Formula  Space group  Case  Method  Remark  Result  experiment
interstitial Bi solute atom in organically modified silicate glass (SiCOH) with two methyl groups to every three Si  -  mean over cells' lowest sites  PBEsol on r²SCAN geometries  not checked against measurements; the glass is a bond-switching model  (+1/+2) double donor level above the valence band 0.58 eV; (0/+1) donor level above the valence band 2.76 eV; acceptor ionization energy (-1/0) 4.16 eV  -
hydrogenated amorphous silicon nitride (SiN:H) with 20% H (modelled as Si44N62H26)  -  one He atom, at one cell's bottleneck, in a ring of 10 Si and 10 N atoms, centred 1.69 Å from the nearest atom of the undisturbed glass, closest contact He to H 1.94 Å  transition-state theory on r²SCAN+rVV10  not checked against measurements; the glass is a bond-switching model; uncertain by an order of magnitude or more; a real film may be far more permeable  common logarithm of that cell's permeation coefficient in mol/(m s Pa) for a dilute gas at 25 °C -19.1; common logarithm of that cell's permeation coefficient in mol/(m s Pa) for a dilute gas at 200 °C -16.9; common logarithm of that cell's permeation coefficient in mol/(m s Pa) for a dilute gas at 400 °C -15.7  -
dissociation of SiIN(C(CH₃)(NCH₃))(CH₃)* into Me-amd* and SiI* on the Si-terminated IrSi(011) surface (axes b < a < c)  -  Me-amd: N,N'-dimethylacetamidinate  harmonic transition-state theory on r²SCAN+rVV10//rev-vdW-DF2  the same calculation in rev-vdW-DF2 missed its lab check on barriers  decadic logarithm of the forward rate coefficient in s⁻¹ at 200 °C 3.4; decadic logarithm of the forward rate coefficient in s⁻¹ at 300 °C 5.2; decadic logarithm of the forward rate coefficient in s⁻¹ at 400 °C 6.4  -
Al₃Ni  Pnma  Niᵢ  r²SCAN  not checked against measurements  migration volume along c 2.5 Å³; attempt frequency ν* along the c axis (Vineyard) 16 THz; modulus of the saddle-point imaginary phonon frequency for c-axis migration 2.9 THz  -
an isolated pair of neutral C and Co atoms  -  lowest electronic state found, positive if the Co end is positive  scalar-relativistic r²SCAN  -  dipole moment function μ(R) at R = 0.35 Å -0.15 D; dipole moment function μ(R) at R = 0.4 Å -0.54 D; dipole moment function μ(R) at R = 0.45 Å -0.92 D; dipole moment function μ(R) at R = 0.5 Å -1.06 D; dipole moment function μ(R) at R = 0.6 Å -1.11 D; dipole moment function μ(R) at R = 0.7 Å -1.73 D  -
4H polytype of SiC (P6₃mc) with phosphorus substituted for 2.78% of its silicon atoms (1.3×10²¹ dopants per cm³)  -  periodic array of neutral dopants, site beside 4 C (quasi-cubic), at the undoped r2SCAN lattice, site symmetry 3m, no spin-orbit coupling  LAK on r²SCAN geometries  not checked against measurements; another form is close in energy, and other methods may prefer it  rigid-band Fermi level above the CBM of the pristine host at the same electron density 0.370 eV; rigid-band density of states at the Fermi level of the undoped host at the same electron concentration 7.9e+21 per eV per cm³  -
alpha-quartz O₂Si  -  C_O, net spin 1 μB at charge -1 and 0 μB at charge -2  DD-r²SCAN  such values missed their lab check  vertical emission energy for radiative electron capture at charge state -1 0.48 eV; E_abs for electron photoemission to the conduction band from q = -2 (vertical) 4.81 eV; vertical emission energy for radiative hole capture at charge state -2 5.77 eV; vertical photoionization energy for hole emission from charge state -1 10.10 eV  -
ZrB2  P6/mmm  AlB2-type structure, in shear on (0001) along [2-1-10], other stresses relaxed  PBEsol  past the first instability in r2SCAN  shear stress based on instantaneous area at a shear strain γ of 24.5% 43.6 GPa; shear stress based on instantaneous area at a shear strain γ of 28% 44.1 GPa; shear stress based on instantaneous area at a shear strain γ of 31.5% 43.1 GPa  -
amorphous-phase InGaZnO₄  -  In atom (bonded to 6 O at 2.06 to 2.34 Å), defect-free, quenched sample 4  LAK on r²SCAN geometries  such values missed their lab check, which had only other elements; a learned potential made the glass  ¹¹⁵In quadrupole coupling C_Q (eQV_zz/h) -261 MHz  -
reaction AlH3(N(CH3)3)* → AlH2(N(CH3)3)* + H* on Al/Ni-terminated NiAl(110) precovered with 6.4 Cl per nm²  -  0.94 nm² cell  optB88-vdW//rev-vdW-DF2  the same calculation in rev-vdW-DF2 missed its lab check on clean surfaces' barriers; the layer rearranges into a higher form than its reference, and a lower one may exist; the search may have missed a lower arrangement of the layer  activation barrier relative to the adsorbed reactant 0.32 eV; transition-state energy relative to the gas-phase reactant -2.36 eV; ΔETS relative to the clean surface (gas-phase reference for both) -0.64 eV  -
B at the coincidence interface of Rh(111) with Ti-terminated TiN(111)  -  one solute atom per 1.00 nm², matched at 16:13 surface cells, rotated by 13.9°, TiN strained by -0.4% and -0.4%  r²SCAN  not checked against measurements; an idealized interface, with no sites tried inside the TiN  ΔE_seg for the lowest-energy segregation site, bulk Rh interstitial reference (negative = attractive) -0.28 eV  -
bixbyite In₂O₃  -  Oᵢ, charge +2, C1 symmetry  PBEsol at r²SCAN's lattice  -  mean O–O distance (defect O to 2 neighbours) 1.442 Å  -
otherwise clean Si(001)-(2×1) with the first atom dimerised to one Ga atom  -  reaction H* + H* → H2(g) (recombinative desorption) at neighbouring atoms of two dimers in one row (Si-H and Si-H), 2.36 nm² cell  r²SCAN+rVV10  this method missed its lab check on barriers; a bare dimer is flat rather than buckled in some state  forward activation energy 2.24 eV; reverse activation barrier measured from the adsorbed final state 0.10 eV  -
Ru(0001), with a quarter layer of O in hcp hollows (2×2)  -  surface O atom (bonded to Ru, and to W of the adsorbate; 0.8 Å above the adsorbate-free surface's top heavy atom) beside intact adsorbed WF6, coverage 0.99 per nm²  r²SCAN on r²SCAN+rVV10 geometries  partly dissociated, with a bond stretched by over 18%; a bond of the surface opens  Bader charge on O in the ground state -0.96 e; q_Bader(O) with the core hole (hole charge included) -0.64 e  -
one added water molecule (whole or as two hydroxyls) in amorphous In-Ga-Zn oxide (In:Ga:Zn = 5:1:6)  -  charge 0, as two hydroxyls, with O bonded to Zn at 2.09 Å, In at 2.27 Å, In at 2.30 Å, and O bonded to Zn at 1.96 Å, Zn at 2.05 Å, Zn at 2.23 Å  r²SCAN  a learned potential made the glass  highest harmonic wavenumber of the defect with the host atoms frozen 3196 cm^-1; average partial charge of that oxygen from Bader analysis -1.31 e  -
amorphous Si₄₀O₄₀N₁₈C₁₀H₁₄ cell representing SiOCN with 11 at.% H  -  reaction Si-N + NH3 → Si-NH2 + H-N of one molecule with one Si-N bond, at one 1.77 Å bond picked as typical, with the attacked Si bonded to 1 O and 3 N, and the leaving N to 3 Si at angles of 119° and 122° to the bond  PBE0-D3(BJ) on r²SCAN+rVV10 geometries  not checked against measurements; the glass is a bond-switching model  energy of the molecular precursor state relative to the gas-phase molecule plus the empty glass -0.53 eV  -
zinc-blende AsGa  -  Li_Ga  r²SCAN with HSE06 band edges + a hydrogenic model with r²SCAN's band mass  spin-orbit coupling matters here, and is left out  acceptor ionization energy (-1/0) 0.03 eV; (-1/0) acceptor level below the conduction band 1.33 eV; (-2/-1) double acceptor level above the valence band 0.12 eV; (-2/-1) double acceptor level below the conduction band 1.24 eV  AsGa (F-43m): defect level above the valence band = 23 meV (for Li, acceptor, one of two levels), defect level above the valence band = 50 meV, or 0.05 eV (for Li, acceptor, one of two levels), defect level above the valence band = 0.05 eV (for Li, acceptor, second of two levels)
aluminum interstitial in amorphous Ti₃₅Al₁₅N₅₀  -  relaxed from the largest voids, mean over sites  PBEsol on r²SCAN geometries  the same calculation in r2SCAN missed its lab check; a learned potential made the glass; single hops understate the barrier to diffusion  minimum migration energy for one hop 1.16 eV; insertion energy at the transition state of the easiest hop, with respect to bulk Al 1.19 eV  -
Al at the coincidence interface of Rh(111) with bcc Ta(110)  -  one solute atom per 0.75 nm², matched at 6:5 surface cells, rotated by 19.5°, Ta strained by -0.4% and -2.4%  r²SCAN  this method missed its lab check; an idealized interface, with no sites tried inside the Ta; the host has moments that may be an artifact; the conductor would break within itself first  ΔW_sep per solute atom (Rice-Wang), solute on the Rh fracture surface, negative for embrittlement -0.20 eV; change in work of separation per area for cleavage that leaves the solute on rhodium -0.04 J/m^2  -
pair of neutral Nb and Hf atoms in vacuum  -  lowest electronic state found, positive if the Hf end is positive  scalar-relativistic r²SCAN  -  dipole moment function μ(R) at R = 0.8 Å -0.14 D; dipole moment function μ(R) at R = 0.9 Å -0.10 D; dipole moment function μ(R) at R = 1 Å -0.41 D; dipole moment function μ(R) at R = 1.1 Å -0.47 D; dipole moment function μ(R) at R = 1.2 Å -0.37 D; dipole moment function μ(R) at R = 1.3 Å -0.25 D  -
β-Si3N4(0001) with 6.0 OH and 6.0 NH per nm²  -  bis(cyclopentadienyl)dihydridomolybdenum adsorbed, 1.50 nm² cell, gas at 10 Pa  transition-state theory on rev-vdW-DF2//r²SCAN+rVV10  not checked against measurements; the slab has a lower form  base-10 logarithm of the equilibrium fractional coverage of the intact adsorbate at 250 °C, without reactions -7.2  -
H-terminated Si(110) (one H per top-layer Si atom)  -  reaction Si-H* + SiH3Cl → Si-SiH3* + HCl, 1.25 nm² cell, gas at 10 Pa  transition-state theory on optB88-vdW//r²SCAN+rVV10  r2SCAN+rVV10 missed its lab check on sticking probabilities; with estimated vibrations  log10 of the rate constant from the adsorbed state in s⁻¹ at 250 °C -9.7  -
gaseous c-C3H6⁺  -  doublet, cation of: cyclopropane  ωB97X-D3(BJ)  -  vibrational zero-point energy 2.133 eV  -
OH-terminated amorphous Al₂O₃ (7.2 OH nm⁻²)  -  reaction O-H* + Mo(MeCp)(CO)2(NO) → O-Mo(CO)2(NO)* + MeCpH (Mo(MeCp)(CO)2(NO) = dicarbonyl(methylcyclopentadienyl)(nitrosyl)molybdenum), 1.11 nm² cell  HSE06-D3(BJ)//r²SCAN+rVV10  not checked against measurements; one patch of a glass that a learned potential made; the slab has a lower form  reaction energy from the separated reactants to the adsorbed products -0.06 eV; energy of the separated products relative to the separated reactants 0.73 eV; energy of the separated products relative to the separated reactants, with surface annealing 0.42 eV; energy required to desorb the gaseous product 0.80 eV  -
monoclinic HfO₂(1̄11) with hydroxyl coverages of 2.3 OH/nm² (terminal) and 2.3 OH/nm² (bridging)  -  reaction O-H* + SiH3(NSi2H6) → O-SiH3* + disilazane (first ligand exchange), 1.31 nm² cell  rev-vdW-DF2//r²SCAN+rVV10  not checked against measurements; a more strongly bound state lies off this path  E_ads of the unreacted molecule (negative = bound) -0.80 eV  -
SiClCH₂CHCH₂ on Co/Si-terminated CoSi(100)  -  -  optB88-vdW//rev-vdW-DF2  the same calculation in rev-vdW-DF2 missed its lab check  energy of formation from CH₄(g), SiH₄(g), HCl(g) and H₂(g) 0.17 eV  -
free-standing Hf₀.₅Zr₀.₅O₂ slab (parent phase: polar orthorhombic Pca21, orientation: (111), cation layers: 2)  -  polar axis c, Hf and Zr in alternate planes, with 4 H2O taken up on each face and 1 × (H⁺ taken off on the positive face and H⁺ added on the negative face) per 45 Å² cell  r²SCAN+rVV10  not checked against measurements; some molecules are loosely bound and turn easily; sensitive to the arrangement of H  vacuum level (VL) offset of the +P face with respect to the −P face 1.02 eV; ionisation potential shift relative to the clean slab (measured from the bulk valence band maximum, averaged over the two faces) -1.58 eV  -
one added water molecule (whole or as two hydroxyls) in amorphous In-Ga-Zn oxide (In:Ga:Zn = 3:1:1)  -  at a site beside a void where it rests at charge 0 as two hydroxyls, with O bonded to In at 2.15 Å, In at 2.19 Å, In at 2.23 Å, and O bonded to Ga at 2.14 Å, In at 2.25 Å, In at 2.32 Å  r²SCAN  a learned potential made the glass; not checked against measurements, and a related check on crystals missed; one site in one model  energy of two hydroxyls relative to the intact molecule -0.77 eV  -
the reaction 2 Ru(dmbd)(CO)3(g) + 3 SiCl4(g) + 4 H2(g) → Ru2Si3(s) + 4 CH3CCH(g) + 6 CO(g) + 12 HCl(g)  -  dmbd: 2,3-dimethylbutadiene  CCSD(T) with measured sublimation enthalpies and rev-vdW-DF2's formation energy of the solid  -  reaction enthalpy ΔH at T = 298 K 16.08 eV  -
gaseous NbCl5  -  name: niobium pentachloride  binary-encounter-Bethe (BEB) theory on Hartree-Fock orbitals with an ωB97M-V threshold  not checked against measurements; Hartree-Fock's electronic state may differ from DFT's  maximum total electron-impact ionization cross section 18.3 Å²; electron energy at the ionization cross section maximum 73 eV  -
non-crystalline In–Ga–Zn oxide with [In]:[Ga]:[Zn] = 4:1:1  -  O atom (bonded to 3 In; 3.69 Å from the defect) at an O vacancy holding one H (charge -1; as H on metal; the missing O was bonded to 3 In and 1 Ga; nearest metals In at 1.6 Å, In at 1.7 Å, In at 2.5 Å, In at 3.3 Å and In at 3.4 Å)  HSE06 on r²SCAN geometries  such values missed their lab check; a learned potential made the glass; it may ionize in a larger cell; metals trap two of the electrons, and in HSE06 such forms are almost never as stable as charge +1  C_Q (e²qQ/h) of ¹⁷O 6.12 MHz  -
In-Zn-O in the amorphous phase (In:Zn at. ratio 1:5)  -  O atom (bonded to 1 In and 3 Zn; 3.91 Å from the defect) at an O vacancy (charge +2; the missing O was bonded to 4 Zn; nearest metals Zn at 2.0 Å, Zn at 2.4 Å, Zn at 2.4 Å, Zn at 2.5 Å and Zn at 3.2 Å)  r²SCAN  not checked against measurements; a learned potential made the glass; includes a lasting rearrangement of the glass; without the cell's charged background, about 0.2 eV higher per unit of positive charge; with the core hole its sign may differ  initial-state O 1s core-level shift (CLS) from the mean O binding energy in the defect-free film 0.05 eV; O 1s binding energy shift without final-state effects, relative to the same atom in the absence of the defect 0.44 eV  -